Computed values

At the r2SCAN meta-GGA level, a dilute Ti solute in V3CP (Cmcm) (remark: it replaces V) shows a ΔH$_{sol}$ at saturation of 0.35 eV and a ΔV on adding the solute of 2.8 Å³ per solute atom. At the r2SCAN meta-GGA level, the (021) surface of YPdAl2 (Cmcm) (ending in Y over Al) shows an outward shift δz of outer Y atoms with respect to mid-slab of -0.07 Å.